Simulation summary

* AuSbO2 (R-3m): PBEsol (remark: doubtful) formation energy per atom -0.57 eV atom⁻¹
* InAsO4 (Cmcm): rSCAN (remark: doubtful: it includes the strain energy of another functional's geometry) formation energy per atom -1.62 eV atom⁻¹; vs measured: InAsO4 (phase not stated): formation enthalpy = -233.8 kcal/mol, or -1.69 eV/atom (298 K)
* ordered Sc0.6In0.4N (C2/m): PBE formation energy per atom -0.96 eV atom⁻¹
* InScPCl (P4mm): MACE-MPA-0 (machine-learned potential) (remark: doubtful: it includes the strain energy of another functional's geometry) formation energy per atom -0.80 eV atom⁻¹
* Pb2PTaO6 (Amm2): MACE-MPA-0 (machine-learned potential) formation energy per atom -1.99 eV atom⁻¹
* HfZr5N6 (P-6m2): PW91 (remark: doubtful: it includes the strain energy of another functional's geometry) formation energy per atom -1.76 eV atom⁻¹
* ZrNb2N3 (P-3m1): PBE formation energy per atom -1.24 eV atom⁻¹
* CoIn2 (C2/c): PW91 (remark: doubtful: it includes the strain energy of another functional's geometry) formation energy per atom 0.03 eV atom⁻¹
* ordered PtS0.5Se0.5Te (P3m1): optB88-vdW formation energy per atom -0.35 eV atom⁻¹
* CaZnO2 (Cmmm): PBEsol formation energy per atom -2.15 eV atom⁻¹
* PbGe3SeSTe2 (Pm): PET-OMat-S (machine-learned potential) formation energy per atom -0.22 eV atom⁻¹
* MoC2 (P6222): AM05 formation energy per atom 1.13 eV atom⁻¹